Computed values

- orthorhombic CsPbI2Br (Pmmm), started as P21/m: DFT (LDA) formation energy from the elements -1.34 eV/atom
- Hg5SSe4 (R3m): DFT-PBEsol formation energy from the elements -0.19 eV/atom
- LaYAl2O6 (P4/mmm): DFT-PBE formation energy from the elements -3.21 eV/atom
- NbN (P-62m): PET-OMAD-S (machine-learned potential) formation energy from the elements -1.29 eV/atom [experiment: NbN (ε, hexagonal, P63/mmc): formation enthalpy = -234 kJ/mol]